Calculated properties

GFN1-xTB (tight binding) run on rhombohedral Ga5PAs4 (space group R3m, No. 160), under biaxial strain of -1% in the (0001) plane finished: energy relative to the unstrained structure = 1.935 meV atom⁻¹, average of the two in-plane principal stresses (tension taken as positive) = -1.324 GPa
SevenNet-0 (machine-learned potential) run on monoclinic VTi3O8 (space group C2/m, No. 12), -1.5% uniaxial deformation along [010] finished: energy relative to the unstrained structure = 1.891 meV atom⁻¹, applied uniaxial stress (σ > 0 for tension) = -3.904 GPa
DFT-PBE run on monoclinic Si6Ge5Sn (space group Cm, No. 8), sheared by +1.5% between the [010] and [100] axes finished: energy relative to the unstrained structure = 0.837 meV atom⁻¹, τ_shear = 0.679 GPa
DFT-PBE run on monoclinic lithium hafnate (space group C2/m, No. 12), under biaxial strain of +2% in the (001) plane finished: energy relative to the unstrained structure = 8.308 meV atom⁻¹, average of the two in-plane principal stresses (tension taken as positive) = 5.813 GPa
SevenNet-0 (machine-learned potential) run on NbAsP (space group Cm), -2.25% uniaxial strain along [010], other dimensions held finished: energy relative to the unstrained structure = 3.482 meV atom⁻¹, applied uniaxial stress (σ > 0 for tension) = -2.840 GPa
GFN1-xTB (tight binding) run on rhombohedral Pb4SeTe3 (space group R-3m, No. 166), -3% uniaxial deformation along [11-20] finished: energy relative to the unstrained structure = 4.591 meV atom⁻¹, applied uniaxial stress (σ > 0 for tension) = -1.625 GPa
hybrid DFT (HSE06) run on ZrTiO4 (space group P2/c), +2% biaxial strain in the (010) plane (remark: doubtful: it includes the strain energy of another functional's geometry) finished: energy relative to the unstrained structure = 6.851 meV atom⁻¹
SevenNet-0+D3(BJ) (machine-learned potential) run on monoclinic GeSi3O8 (space group C2, No. 5), under biaxial strain of -1.5% in the (001) plane finished: energy relative to the unstrained structure = 1.238 meV atom⁻¹, average of the two in-plane principal stresses (tension taken as positive) = -0.964 GPa
DFT (LDA) run on B1 sodium fluoride, -1% uniaxial deformation along [110] finished: energy relative to the unstrained structure = 0.303 meV atom⁻¹, applied uniaxial stress (σ > 0 for tension) = -0.847 GPa
SevenNet-l3i5 (machine-learned potential) run on monoclinic lithium metaborate, under uniaxial strain of -2.25% in the [001] direction, other dimensions fixed finished: energy relative to the unstrained structure = 0.830 meV atom⁻¹, applied uniaxial stress (σ > 0 for tension) = -1.213 GPa
PET-OMAD-S (machine-learned potential) run on rhombohedral Ge3Si7 (space group R3m, No. 160), under biaxial strain of -1% in the (0001) plane finished: energy relative to the unstrained structure = 2.388 meV atom⁻¹, average of the two in-plane principal stresses (tension taken as positive) = -1.860 GPa
GFN1-xTB (tight binding) run on MgPb4Se3Te2 (space group Cm), +2.25% shear strain between [100] and [010] finished: energy relative to the unstrained structure = -4.280 meV atom⁻¹, τ_shear = 0.031 GPa
DFT-PBEsol run on orthorhombic lead zirconate (space group Pnma, No. 62), +2% uniaxial deformation along [010] finished: energy relative to the unstrained structure = 2.921 meV atom⁻¹, applied uniaxial stress (σ > 0 for tension) = 3.535 GPa
Tersoff (force field) run on 4H-Ge (space group P63/mmc), +1.5% biaxial strain in the (10-10) plane finished: energy relative to the unstrained structure = 5.414 meV atom⁻¹, average of the two in-plane principal stresses (tension taken as positive) = 2.489 GPa
BKS (force field) run on alpha-quartz SiO2 (space group P3121), +1% uniaxial strain along [0001] finished: energy relative to the unstrained structure = 0.404 meV atom⁻¹, applied uniaxial stress (σ > 0 for tension) = 1.006 GPa
PET-OMat-S (machine-learned potential) run on monoclinic InSc2Y9N12 (space group C2/m, No. 12), under uniaxial strain of +3% in the [001] direction, other dimensions fixed finished: energy relative to the unstrained structure = 12.16 meV atom⁻¹, applied uniaxial stress (σ > 0 for tension) = 9.154 GPa
MACE-MPA-0 (machine-learned potential) run on monoclinic Nb2YLaO8 (space group C2, No. 5), sheared by +2.25% between the [001] and [010] axes finished: energy relative to the unstrained structure = 0.858 meV atom⁻¹, τ_shear = 0.898 GPa
PET-OMat-S (machine-learned potential) run on cubic CoLi4F7 (space group F-43m, No. 216), under biaxial strain of +0.75% in the (001) plane finished: energy relative to the unstrained structure = 0.222 meV atom⁻¹, average of the two in-plane principal stresses (tension taken as positive) = 0.304 GPa
DFT-PBEsol run on trigonal Cd5ZnTe6 (space group P31m, No. 157), under biaxial strain of -1% in the (0001) plane finished: energy relative to the unstrained structure = 1.640 meV atom⁻¹, average of the two in-plane principal stresses (tension taken as positive) = -0.790 GPa
MACE-MPA-0 (machine-learned potential) run on orthorhombic SnZnPAs (space group I2_12_12_1, No. 24), (001)-plane biaxial strain: -3%, cell clamped out of plane finished: energy relative to the unstrained structure = 21.70 meV atom⁻¹, average of the two in-plane principal stresses (tension taken as positive) = -5.002 GPa
PET-OMat-S (machine-learned potential) run on W3Ru (space group P2/m), +2.4% shear strain between [010] and [100] finished: energy relative to the unstrained structure = 3.061 meV atom⁻¹, τ_shear = 2.592 GPa
DFT (r2SCAN) run on orthorhombic Ga4P2AsSb (space group Amm2, No. 38), +1.5% uniaxial deformation along [100] finished: energy relative to the unstrained structure = 1.880 meV atom⁻¹, applied uniaxial stress (σ > 0 for tension) = 1.755 GPa
rigid-ion Morse (force field) run on Mg6ZnO7 (space group R-3m), +0.8% uniaxial strain along [0001] finished: energy relative to the unstrained structure = 0.503 meV atom⁻¹, applied uniaxial stress (σ > 0 for tension) = 2.143 GPa
DFT-PBEsol run on monoclinic Li2H2SeO5 (space group P2_1, No. 4), -2.4% uniaxial deformation along [001] finished: energy relative to the unstrained structure = 0.951 meV atom⁻¹, applied uniaxial stress (σ > 0 for tension) = -0.879 GPa